C interstitial impurity inside a free-standing trigonal-prismatic (2H) WS2 monolayer by DFT-HSE06 (remark: the same atoms are lower as another defect; such sites, shapes and spins missed their lab check) → total spin magnetization for charge state +2 0.0 μ_B, nearest-neighbor distance of the C atom (to S) in the +2 charge state 1.59 angstrom, Bader partial charge on the C atom, cell charge +2 -1.24 e, total spin magnetization for charge state +1 1 μ_B, nearest-neighbor distance of the C atom (to W) in the +1 charge state 1.97 angstrom, Bader partial charge on the C atom, cell charge +1 -0.75 e
Al_Ga+F near the a-SiO2/a-InGaZnO4 interface (model 2), 2.3 Å into the amorphous InGaZnO4 from interface 1 by DFT-HSE06 (remark: one site in one model; the passivant doesn't stay bonded at the defect; this method missed its lab check) → A_iso(17O) of the atom with the highest spin population, q = 0 -55.9 MHz
CuAl2 (I4/mcm), isolated 0.57 nm thick (110) slab, 5 atomic layers, both faces Al-terminated and cut 1.35 Å above the next Al layer, 300 K, current along [001] by DFT-r2SCAN (remark: not checked against measurements) → ballistic conductance per unit width for a Fermi level shift of -0.2 eV 4.29 G₀/nm, ballistic conductance per unit width for a Fermi level shift of -0.1 eV 4.92 G₀/nm, ballistic conductance per unit width for a Fermi level shift of +0.1 eV 6.39 G₀/nm, ballistic conductance per unit width for a Fermi level shift of +0.2 eV 6.72 G₀/nm
Si (Fd-3m), molybdenum interstitial at the 90° Shockley partial, Burgers vector 1/6⟨112⟩, line along ⟨110⟩, glide plane (111), core structure: glide set, with the double-period reconstruction, one defect per 15.4 Å of line by DFT-r2SCAN (remark: this method missed its lab check) → dislocation binding energy for a Fermi level 0.07 eV above the valence band maximum, positive if attractive 0.40 eV, dislocation binding energy for a Fermi level 0.59 eV above the valence band maximum, positive if attractive 0.39 eV
3C-SiC:Al (F-43m, [Al] = 3.0×10²¹ cm⁻³, 6.25% of C sites), periodic array of neutral dopants, at the undoped r2SCAN lattice, no spin-orbit coupling by TASK on r²SCAN geometries (remark: not checked against measurements; its carriers are neither clearly free nor bound; the valence band edge is ill-defined) → calculated mean energy of the lowest majority-spin impurity band in the gap (above the valence band edge) 0.78 eV, calculated bottom of the lowest majority-spin impurity band in the gap (above the valence band edge) 0.57 eV, calculated top of the lowest majority-spin impurity band in the gap (above the valence band edge) 1.50 eV, fractional occupation of the lowest-energy majority-spin impurity band in the gap 100 %, share on Al of the lowest majority-spin impurity band in the gap 21 %, share on Al's neighbors of the lowest majority-spin impurity band in the gap 33 %
β-Si3N4(0001) with 6.0 Si-H and 6.0 NH per nm², band of the N-H stretch of NH bonded to two Si (9 modes per cell), 1.5 nm² cell by rev-vdW-DF2 (remark: not checked against measurements) → surface-normal component of the infrared intensity per cell 41 km/mol
Ag3Sb (Pmmn), r2SCAN structure, axes a < c < b by PBEsol + Boltzmann transport with a constant mean free path (remark: the same calculation in r2SCAN missed its lab check) → Hall carrier density at 295 K from the absolute value of the average Hall coefficient 2.87 ×10²² cm⁻³, μH/λ at 295 K (mean free path λ in nm) 0.968 cm²/(V s)
reaction Rh(acac)* + O* → Rh* + CH3C(O)2CHC(CH3)O* on Rh(211), acac: acetylacetonate by optB88-vdW//rev-vdW-DF2 (remark: the same calculation in rev-vdW-DF2 missed its lab check) → activation energy relative to the separately adsorbed reactants 1.58 eV